Computed values

Rb4OBrI in I4mm, tetragonal by r2SCAN+D3(BJ)-ATM -> formation enthalpy -1.7 eV/atom
Sc3As2S in P-3m1, trigonal by DFT (r2SCAN) -> formation enthalpy -1.8 eV/atom
Ag2TlGaO4 in P-3m1 by WC (remark: doubtful: it includes the strain energy of another functional's geometry) -> formation enthalpy -0.8 eV/atom
SrPbMgO2ICl in Cm, monoclinic by hybrid DFT (HSE06) -> formation enthalpy -2.0 eV/atom
Pt2Ge in P63/mmc by optPBE-vdW -> formation enthalpy -0.2 eV/atom
Mo2Sn3Si in Fmm2, orthorhombic by hybrid DFT (HSE06) -> formation enthalpy 0.1 eV/atom
Ag2InGaSSe3 in P1, triclinic by r2SCAN+rVV10 -> formation enthalpy -0.5 eV/atom
KO in P63/mmc, hexagonal by hybrid DFT (HSE06) (remark: doubtful: it includes the strain energy of another functional's geometry) -> formation enthalpy -1.0 eV/atom; vs expt.: K2O2 (Cmce): formation enthalpy = -494.1 kJ/mol (298.15 K)
ScNi2P2 in P-3m1, trigonal by DFT (r2SCAN) -> formation enthalpy -1.0 eV/atom
CaMgYWO6 in Cm, monoclinic by DFT-LDA (remark: doubtful: it includes the strain energy of another functional's geometry) -> formation enthalpy -3.1 eV/atom
LaPdAsF in P4/nmm, tetragonal by DFT (PBEsol) -> formation enthalpy -2.0 eV/atom
Ac2Lu2Te5S in Cm by DFT (PBEsol) -> formation enthalpy -1.5 eV/atom